First-principles data

optB88-vdW//rev-vdW-DF2 predicts that adsorbed CH₂OH on Me-amd-precovered (2.5 nm⁻²) Ir(111) (1.61 nm² cell, Me-amd: N,N'-dimethylacetamidinate) (remark: the same calculation in rev-vdW-DF2 missed its lab check on clean surfaces; the clean surface's cell may differ in width) has a ΔE_ads relative to the clean surface (positive = weaker adsorption) of 0.12 eV.